ωB97X-D3(BJ) predicts that gaseous Nb(SH)5 (name: pentakis(sulfanyl)niobium) has a shortest center-to-ligand Nb-S distance of 2.324 Å, a longest Nb(center)–S(ligand) distance of 2.391 Å, a narrowest S–Nb–S angle of 79 ° and a θ_max(S–Nb–S) of 156 °.
HSE06 on r2SCAN geometries predicts that an O atom (bonded to 2 In and 1 Ga; 3.55 Å from the defect) at an O vacancy holding one H (charge -1; as H on metal; the missing O was bonded to 2 In and 2 Zn; nearest metals In at 2.0 Å, Zn at 2.0 Å, In at 2.5 Å, Zn at 2.8 Å and Ga at 3.6 Å) in InGaZnO₄ with an amorphous structure (remark: such values missed their lab check; a learned potential made the glass; it may ionize in a larger cell; metals trap two of the electrons, and in HSE06 such forms are almost never as stable as charge +1) has a C_Q(¹⁷O) of 4.32 MHz.
DFT (r2SCAN) predicts that Ga on Al's site next to interstitial O in alpha-Al2O3 (space group R-3c) (charge -2, atom: Ga with 7 O at 1.89 to 2.33 Å, part of the defect) has a ground-state q_Bader(Ga) of 1.98 e.
ωB97X-D3(BJ) predicts that the activated complex through which TaBr₅ and SiH₂Cl₂ exchange ligands in the gas phase to form TaBr₄Cl and SiH₂BrCl (singlet reaction channel) has a distance between the Ta and Br atoms of the bond being broken of 2.63 Å, a Mayer bond order of the breaking Ta–Br bond of 0.67, a distance between the Si and Cl atoms of the bond being broken of 2.31 Å, a Mayer bond order of the breaking Si–Cl bond of 0.68, a forming Ta–Cl bond length of 2.55 Å and a Mayer bond order of the incipient Ta···Cl bond of 0.56.
r2SCAN on HSE06 geometries predicts that interstitial Pt in alpha-quartz SiO2 (space group P3221) (charge -1, spin 1/2, about C1 symmetry, nucleus: O with 2 Si at 1.62 to 1.63 Å and 1 Pt at 2.34 Å, 2.34 Å from the atom with the most spin) (remark: this charge is never the stable one) has a ¹⁷O quadrupole coupling constant of -5.18 MHz and a Voronoi spin population of the atom of 0.035 electrons.
B2GP-PLYP-D3(BJ)//ωB97X-D3(BJ) gives the gas-phase dissociative electron attachment e⁻ + Ga(hfac) → Ga⁻ + hfac (hfac: hexafluoroacetylacetonato) (remark: not checked against measurements; an atom's spin-orbit lowering may be too small) a thermochemical reaction threshold ΔE(0 K) of 4.66 eV.
r2SCAN-D4/SMD//B3LYP-D4 gives the aqueous cleavage of the In-O bond of In(OH)2(H2O)-OIn(OH)2(H2O) (a cluster model of In2O3) by two HF (3 further explicit waters, etchant at 1 mol/L, its parts already together, an alternative to the lowest path found, a path on which the metal first binds the new group) (remark: this method missed its lab check; the metal has fewer neighbors than in many solids, so may react far more easily than its film; the metal may hold too few waters; ωB97M-V's barriers on metals are below measured ones; forms with a further bridge, which can be much lower, were left out) a free energy of activation ΔG_act (25 °C, max. rise from reactants or any prior minimum) of 39.5 kJ/mol.
scalar-relativistic r2SCAN gives the germanium–antimony neutral-atom pair in isolation (sign convention: + for a positive Sb end, state: lowest found) a μ(R = 2.2 Å) of -0.26 D.
scalar-relativistic ωB97M-V predicts that the iron–cesium neutral-atom pair in isolation (lowest electronic state found, head-on collision, vs. center-of-mass energy) (remark: not checked against measurements) has a closest-approach distance at 1 eV of 2.208 Å, a closest-approach distance at 3 eV of 1.953 Å, a closest-approach distance at 10 eV of 1.646 Å, a closest-approach distance at 30 eV of 1.381 Å, a closest-approach distance at 100 eV of 1.100 Å and a closest-approach distance at 300 eV of 0.866 Å.
DFT (r2SCAN) gives an O atom (bonded to 1 In, 1 Ga and 1 Zn; 3.07 Å from the defect) at an O vacancy (charge +2; the missing O was bonded to 2 In, 1 Ga and 1 Zn; nearest metals In at 2.1 Å, Zn at 2.4 Å, Ga at 2.4 Å, In at 2.7 Å and In at 3.5 Å) in In-Ga-Zn oxide (amorphous, 2:1:1 metal atomic ratio) (remark: such values missed their lab check; a learned potential made the glass; the structure isn't a minimum in HSE06) a C_Q(¹⁷O) of 5.16 MHz and an asymmetry ηQ of the quadrupole coupling tensor of 0.22.
rev-vdW-DF2 predicts that cyclo-CH(CH₂CH₃)CH₂CH₂CH₂CH₂CH₂ adsorbed on Mo(111) has a shortest H-Mo distance (adsorbate H, surface Mo) of 2.16 Å and a C-C bond length of the adsorbed species of 1.53 Å.
HSE06 (relaxed in HSE06) predicts that F on O's site in amorphous In-Ga-Zn oxide (In:Ga:Zn = 2:1:3) (at an O site originally bonded to In at 2.15 Å, In at 2.18 Å, In at 2.22 Å, In at 2.28 Å, Fermi level at the conduction band minimum, against ½F2 and ½O2) (remark: a learned potential made the glass; not checked against measurements; one site in one model; includes a lasting rearrangement of the glass) has a formation energy in charge state -1 of 0.97 eV.
LAK on r2SCAN geometries gives an O atom (bonded to 2 In and 1 Zn; 2.72 Å from the defect) at interstitial H (charge -1; as a hydroxyl; nearest metals Zn at 2.3 Å, In at 2.5 Å, Zn at 2.5 Å, In at 2.6 Å and Ga at 2.7 Å) in In-Ga-Zn oxide (amorphous, 2:1:2 metal atomic ratio) (remark: such values missed their lab check; a learned potential made the glass; it may ionize in a larger cell; metals trap two of the electrons, and in HSE06 such forms are almost never as stable as charge +1; includes a lasting rearrangement of the glass) a C_Q(¹⁷O) of 4.83 MHz.
PBE0-D3(BJ) predicts that gaseous [Ga(iPr)3]2 has a permanent electric dipole moment of 0.05 D, an energy of the highest occupied molecular orbital of -6.43 eV, a calculated HOMO–LUMO gap of 5.75 eV, a zero-point vibrational energy of 1464.3 kJ/mol, a standard molar entropy at 298 K of 854 J/(mol K) and a strongest IR band position (harmonic) of 3011 1/cm.
DFT (r2SCAN) gives AlN, layered hexagonal, buckling suppressed by constraint, B dopant on 16.7% of cation sites (pinned to the wurtzite polymorph's (0001) surface mesh, biaxial in-plane strain of -2%, cation disorder from a single Al₄₀B₈N₄₈ SQS) (remark: the same calculation in HSE06 missed its lab check) a calculated energy band gap (counting any defect levels) of 3.68 eV.
r2SCAN + spin-orbit coupling gives cubic GaPt (space group P2₁3) (relaxed using the r2SCAN functional) an areal ballistic conductance for transport normal to the (001) plane of 0.252 ×10¹⁵ S/m², an areal ballistic conductance for transport normal to the (110) plane of 0.255 ×10¹⁵ S/m² and an areal ballistic conductance for transport normal to the (111) plane of 0.257 ×10¹⁵ S/m².
PBE0-D3(BJ)//ωB97X-D3(BJ) predicts that the gas-phase dissociation Fe(allyl)2 → Fe(allyl) + allyl (remark: not checked against measurements; a ground state's spin is unsure) has a bond strength (BDE, 0 K) of 3.02 eV.
TASK gives near-interfacial H_i defect in an a-HfO₂/a-Al₂O₃ stack (depth of 4.6 Å in amorphous Al₂O₃ from interface 2, 1 O neighbor(s) in charge state +1, 2 Al neighbor(s) in charge state -1) (remark: one site in one model; shallow levels aren't counted) a stable charge state at the a-HfO₂ VBM of 1 e and a stable charge state at the CBM of amorphous HfO₂ of -1 e.
r2SCAN+rVV10 predicts that a surface Cl atom (bonded to Mo of the adsorbate; 2.4 Å above the adsorbate-free surface's top heavy atom) beside reacted MoO2Cl2 (turned into Cl3MoO2 (with Cl from the slab, on Si)) on Si(100)-(2×1):Cl with Cl–Si–Si–Cl dimers (surface concentration Γ = 0.85 nm⁻²) (remark: other products may be lower) has a Cl(surface)-Mo(adsorbate) bond distance of 2.26 Å.
HSE06 on r2SCAN+rVV10 geometries gives polar orthorhombic Hf₀.₅Zr₀.₅O₂ whose cation sites are 3.12% La and 3.12% Y, with 1.56% of the O sites vacant to compensate (zero pressure, single Hf₁₅Zr₁₅LaYO₆₃ SQS realization, lowest switching path found with all atoms free to move independently, 32 f.u.) (remark: not checked against measurements) a ferroelectric switching barrier of 35.8 meV per formula unit.
PBE0-D3(BJ)//ωB97X-D3(BJ) predicts that CrO₂Cl₂ + SiH₄ → CrO₂(SiH₃)Cl + HCl (silylation, gas phase) (remark: not checked against measurements; a lower saddle may exist) has a 298 K activation enthalpy for the singlet channel measured from the separated-reactant asymptote of 142.5 kJ/mol.
harmonic transition-state theory on RPBE//rev-vdW-DF2 gives the reaction Mo(Cp)* → Mo* + (Cp)* on Si-terminated tetragonal MoSi2(112) (remark: the surface itself rearranges; a much lower path may exist) a log10 of the reverse rate constant in s⁻¹ at 300 °C, per site at unit coverages of 8.4.
PBEsol on r2SCAN geometries predicts that the Ti interstitial in hexagonal TaSi₂ (space group P6₂22) (remark: not checked against measurements) has a Ti defect formation energy (reference: elemental bulk Ti) of 4.58 eV.
DD-r2SCAN + one-dimensional multiphonon theory with HSE06 coupling gives a Si–vacancy defect pair (Si_Ga–V_N) in wurtzite GaN (total magnetic moment 1 μB for q = +3 and 0 μB for q = +2, metastable configuration at q = +2) (remark: one charge is never the lowest (negative U); the pair isn't bound at some charges; other routes probably dominate; the repulsion is overstated; such values missed their lab check badly, and real capture can be far faster) a σp(T = 300 K) for direct multiphonon capture of a hole at a defect of charge +2 of 3.1e-21 cm².